Simulation summary

| crystal | symmetry | case | theory | remark | result |
|---|---|---|---|---|---|
| trigonal Ca5Tm10H4O10F16 | P-3m1 | - | r2SCAN | 4f moments left out | net magnetic moment μ 0.00 μB per atom |
| K5InSe4 | P21/c | (100) surface | r2SCAN+rVV10 | - | E_surf 0.29 J m-2 |
| cubic PtBe4Al | F-43m | - | r2SCAN | - | net magnetic moment μ 0.00 μB per atom |
| monoclinic Na4ZnO3 | Cc | - | r2SCAN | - | modulus of rigidity 21 GPa; Young's modulus of elasticity 55 GPa |